First-principles data

InGaZnO<sub>4</sub> in the amorphous state, O atom (bonded to 2 In and 2 Zn; 2.73 Å from the defect) at interstitial H (charge -1; as H on metal; nearest metals Zn at 1.7 Å, Zn at 1.7 Å, Ga at 2.2 Å, In at 2.8 Å and In at 3.0 Å) by DFT (r2SCAN) (remark: such values missed their lab check; a learned potential made the glass; usually not the lowest form at this charge; the sign means little, as η is near 1) => ¹⁷O C_Q 2.64 MHz, η (EFG) 0.95
amorphous In-Ga-Zn oxide (In:Ga:Zn = 1:2:1), O atom (bonded to 1 In and 2 Ga; 3.95 Å from the defect) at an O vacancy holding one H (charge -1; as H on metal; the missing O was bonded to 1 Ga and 3 Zn; nearest metals Zn at 1.7 Å, Zn at 1.8 Å, Zn at 2.3 Å, Ga at 2.8 Å and In at 3.5 Å) by DFT (r2SCAN) (remark: such values missed their lab check; a learned potential made the glass; metals trap two of the electrons, and in HSE06 such forms are almost never as stable as charge +1) => ¹⁷O C_Q 5.80 MHz, η (EFG) 0.62
amorphous In-Ga-Zn-O (In:Ga:Zn = 3:1:2), O atom (bonded to 3 In and 1 Zn at 1.94 to 2.34 Å), defect-free, melt-quenched sample 7 by LAK on r2SCAN geometries (remark: such values missed their lab check; a learned potential made the glass) => ¹⁷O C_Q -1.73 MHz
In<sub>2</sub>O<sub>3</sub> in the amorphous state, O atom (bonded to 4 In; 3.32 Å from the defect) at interstitial H (charge +1; as a hydroxyl; nearest metals In at 2.6 Å, In at 2.7 Å, In at 2.8 Å, In at 2.9 Å and In at 3.1 Å) by DFT (r2SCAN) (remark: such values missed their lab check; a learned potential made the glass) => ¹⁷O C_Q -2.34 MHz, η (EFG) 0.31